[r²SCAN] Ag5SbO4Se (P4/nmm), fixed Ag5PO4Se cell: density of states N(E) averaged over approximately E_F ± 0.4 eV = 0.074 states/eV per atom
[r2SCAN+rVV10] Hf2S2SeTe (Pm): ΔE_f = -1.35 eV per atom
[SevenNet-0 (machine-learned potential)] V2NbGa2 (P4/mbm), -0.8% [110] uniaxial strain (remark: doubtful: it relaxed to a cell whose proportions differ from the given one's by over 8%): energy difference ΔE with respect to the unstrained lattice = 0.259 meV atom⁻¹, uniaxial stress (+ tensile, − compressive) = -0.700 GPa
[r²SCAN] Ba3ZrTi2O9 (Pmm2), +3% biaxial strain in the (010) plane: energy difference ΔE with respect to the unstrained lattice = 17.08 meV atom⁻¹, direction-averaged in-plane stress σ_ip (positive for tension) = 6.495 GPa
[SevenNet-0+D3(BJ) (machine-learned potential)] Mg2Hg3Zn2Te7 (R3m): c44 = 8.27 GPa, VRH Poisson's ratio = 0.394, isotropic aggregate V_P = 2.966 km s⁻¹, aggregate shear-wave velocity V_S = 1.242 km s⁻¹, Debye temperature from elastic constants = 131.2 K
[MACE-MPA-0 (machine-learned potential)] Ni2SiGe (Fm-3m), at 8 GPa: atomic volume = 11.6 Å³ per atom
[r²SCAN] In2SnTe (Pmn21): ρ = 5.380 g/cm^3, mean nearest-neighbour distance = 2.834 Å, lattice parameter along the a axis = 4.771 Å, b = 9.403 Å, lattice parameter c = 6.549 Å, mean distance between the tellurium site and the 4 closest atoms = 2.970 Å
[DFT-LDA] VPt3 (P63/mmc), spins ferromagnetic: density of states N(E) averaged over approximately E_F ± 0.2 eV = 1.236 states/eV per atom, electron spin polarization in an energy window around E_F = 6.70 %, largest local magnetic moment (spin contribution) = 0.279 μB; vs measured: VPt3 (phase not stated): ordered moment = 1 μB (for V, 1.7 K, atomically ordered)
[HSE] Sc4ZrFe5 (P4/mmm) (remark: doubtful: it relaxed to a cell whose proportions differ from the given one's by over 8%): ΔE_f = -0.03 eV per atom
[r²SCAN] Ti4NiGaN2 (P-6m2): lattice parameter along the a axis = 2.973 Å, lattice parameter c = 12.94 Å, ρ = 5.832 g/cm^3, mean nearest-neighbour distance = 2.230 Å, distance from gallium to the closest atom in its first coordination shell = 2.765 Å, d_max from Ga to its first coordination shell = 2.973 Å
[HSE] AgCu3Al3 (I4mm): density of states N(E) averaged over approximately E_F ± 0.2 eV = 0.139 states/eV per atom
[r²SCAN] Ba2CaRuSe6 (I4/m), biaxially strained by -2.4% in the (001) plane: strain perpendicular to the (001) plane = 1.195 %